Simulation summary

Calculations on the decomposition of chemisorbed or physisorbed CH2NH2 to surface-bound CHNH2 and H on N/Ti-terminated TiN(100) with harmonic transition-state theory on rev-vdW-DF2 (remark: this method missed its lab check on barriers) yield a base-10 logarithm of the forward reaction rate constant in s⁻¹ at 200 °C of -2.8, a base-10 logarithm of the forward reaction rate constant in s⁻¹ at 300 °C of 0.0, a base-10 logarithm of the forward reaction rate constant in s⁻¹ at 400 °C of 2.0 and a 300 °C reverse rate constant per site at unit coverages, log10(k/s⁻¹) of 10.4.

Calculations on the reaction Mo(acac)* → Mo(CH3C(O)CC(CH3)O)* + H* on Mo(110) (acac: acetylacetonate) with harmonic transition-state theory on rev-vdW-DF2 (remark: this method missed its lab check on barriers) yield a base-10 logarithm of the forward reaction rate constant in s⁻¹ at 200 °C of 8.2, a base-10 logarithm of the forward reaction rate constant in s⁻¹ at 300 °C of 9.1, a base-10 logarithm of the forward reaction rate constant in s⁻¹ at 400 °C of 9.8 and a 300 °C reverse rate constant per site at unit coverages, log10(k/s⁻¹) of 4.7.

With harmonic transition-state theory on rev-vdW-DF2, we obtain for the surface reaction HI* + O* → OH* + I* on the Al/Ir-terminated IrAl(110) surface (remark: this method missed its lab check on barriers) a log₁₀(k1/s⁻¹), forward step, per site with θ = 1 for each adsorbed reactant, T = 200 °C of 13.0, a log₁₀(k1/s⁻¹), forward step, per site with θ = 1 for each adsorbed reactant, T = 300 °C of 13.0, a log₁₀(k1/s⁻¹), forward step, per site with θ = 1 for each adsorbed reactant, T = 400 °C of 13.0 and a 300 °C reverse rate constant per site at unit coverages, log10(k/s⁻¹) of 2.0.

With harmonic transition-state theory on rev-vdW-DF2, we obtain for N2H4* → NH2NH* + H* on Rh(111) precovered with 7.9 NH/nm² (1.01 nm² cell) (remark: this method missed its lab check on clean surfaces' barriers; the layer rearranges into a higher form than its reference, and a lower one may exist) a base-10 logarithm of the forward reaction rate constant in s⁻¹ at 200 °C of 2.3, a base-10 logarithm of the forward reaction rate constant in s⁻¹ at 300 °C of 4.2, a base-10 logarithm of the forward reaction rate constant in s⁻¹ at 400 °C of 5.6, a 300 °C reverse rate constant per site at unit coverages, log10(k/s⁻¹) of 10.1 and a log₁₀ of the reaction probability per gas-surface collision at 300 °C, without blocking by the layer of -8.4.

Calculations on the elementary step *Al(acac) → *Al + *acac over Cu(111) (acac: acetylacetonate) with harmonic transition-state theory on r²SCAN+rVV10//rev-vdW-DF2 (remark: the same calculation in rev-vdW-DF2 missed its lab check on barriers) yield a base-10 logarithm of the forward reaction rate constant in s⁻¹ at 200 °C of -11.2, a base-10 logarithm of the forward reaction rate constant in s⁻¹ at 300 °C of -7.0, a base-10 logarithm of the forward reaction rate constant in s⁻¹ at 400 °C of -4.0 and a 300 °C reverse rate constant per site at unit coverages, log10(k/s⁻¹) of 11.4.

Calculations on the reaction H2O2* + Cl* → OOH* + HCl* on Ni(111) with harmonic transition-state theory on rev-vdW-DF2 (remark: this method missed its lab check on barriers; only an estimate, as no saddle converged; a reactant or product has no intact minimum) yield a log₁₀(k1/s⁻¹), forward step, per site with θ = 1 for each adsorbed reactant, T = 200 °C of 3.0, a log₁₀(k1/s⁻¹), forward step, per site with θ = 1 for each adsorbed reactant, T = 300 °C of 4.6 and a log₁₀(k1/s⁻¹), forward step, per site with θ = 1 for each adsorbed reactant, T = 400 °C of 5.7.

Calculations on CH3O(a) → CH3(a) + O(a) on the Si-terminated (111) face of CoSi2 with harmonic transition-state theory on RPBE//rev-vdW-DF2 yield a base-10 logarithm of the forward reaction rate constant in s⁻¹ at 200 °C of -6.8, a base-10 logarithm of the forward reaction rate constant in s⁻¹ at 300 °C of -3.4, a base-10 logarithm of the forward reaction rate constant in s⁻¹ at 400 °C of -1.0 and a 300 °C reverse rate constant per site at unit coverages, log10(k/s⁻¹) of -5.5.

Calculations on *CH2CHC → *CHCHC + *H on theta-CuAl2(001) (Al-terminated) with harmonic transition-state theory on optB88-vdW//rev-vdW-DF2 (remark: the same calculation in rev-vdW-DF2 missed its lab check on barriers) yield a base-10 logarithm of the forward reaction rate constant in s⁻¹ at 200 °C of -0.5, a base-10 logarithm of the forward reaction rate constant in s⁻¹ at 300 °C of 1.9, a base-10 logarithm of the forward reaction rate constant in s⁻¹ at 400 °C of 3.6 and a 300 °C reverse rate constant per site at unit coverages, log10(k/s⁻¹) of 4.6.

Calculations on CH2OH* dissociation into CH2* and OH* on the Al/Ni-terminated NiAl(110) surface with harmonic transition-state theory on rev-vdW-DF2 (remark: this method missed its lab check on barriers) yield a base-10 logarithm of the forward reaction rate constant in s⁻¹ at 200 °C of 8.8, a base-10 logarithm of the forward reaction rate constant in s⁻¹ at 300 °C of 9.6, a base-10 logarithm of the forward reaction rate constant in s⁻¹ at 400 °C of 10.2 and a 300 °C reverse rate constant per site at unit coverages, log10(k/s⁻¹) of 3.2.

Calculations on the dissociation of adsorbed NH into adsorbed H and N on NH-covered Ir(111) (precoverage 5.8 nm⁻²) (1.03 nm² cell) with harmonic transition-state theory on r²SCAN+rVV10//rev-vdW-DF2 (remark: the same calculation in rev-vdW-DF2 missed its lab check on clean surfaces' barriers; the layer rearranges into a higher form than its reference, and a lower one may exist) yield a base-10 logarithm of the forward reaction rate constant in s⁻¹ at 200 °C of 4.2, a base-10 logarithm of the forward reaction rate constant in s⁻¹ at 300 °C of 5.8, a base-10 logarithm of the forward reaction rate constant in s⁻¹ at 400 °C of 7.0 and a 300 °C reverse rate constant per site at unit coverages, log10(k/s⁻¹) of 4.5.

Calculations on the reaction Ru(PhEt)(chd)* → Ru(PhEt)* + chd* on Ru(0001) precovered with 5.0 H per nm² (1.59 nm² cell, PhEt: ethylbenzene, chd: 1,3-cyclohexadiene) with harmonic transition-state theory on RPBE//rev-vdW-DF2 (remark: the search may have missed a lower arrangement of the layer; no saddle, and the path may rise further; may be too fast, as any rise to the separated fragments isn't counted; the reactant is unbound in this method, so this means little) yield a base-10 logarithm of the forward reaction rate constant in s⁻¹ at 200 °C of -25.1, a base-10 logarithm of the forward reaction rate constant in s⁻¹ at 300 °C of -18.6 and a base-10 logarithm of the forward reaction rate constant in s⁻¹ at 400 °C of -14.0.

With harmonic transition-state theory on optB88-vdW//rev-vdW-DF2, we obtain for the reaction CHNH2* → CHNH* + H* on Al-terminated RuAl(100) (remark: the same calculation in rev-vdW-DF2 missed its lab check on barriers) a base-10 logarithm of the forward reaction rate constant in s⁻¹ at 200 °C of 6.8, a base-10 logarithm of the forward reaction rate constant in s⁻¹ at 300 °C of 8.0, a base-10 logarithm of the forward reaction rate constant in s⁻¹ at 400 °C of 8.8 and a 300 °C reverse rate constant per site at unit coverages, log10(k/s⁻¹) of 0.4.